Calculated properties

Task: estimate the r2SCAN+rVV10 result for a surface Al atom (bonded to 4 N; level with the adsorbate-free surface's top heavy atom) beside reacted F2 (split into 2 × F (on Al)) on bare AlN (10-10) substrate (coverage 1.08 per nm²) (remark: other products may be lower).
Answer: d_min(Al–N) 1.80 Å and largest bond length d(Al–N) 1.97 Å